Crystal	System	Method	Formation enthalpy [eV]
α-O3Rh2	neutral O_{i}, 40-atom simulation cell, Rh-rich chemical potentials	DFT-PBEsol	3.85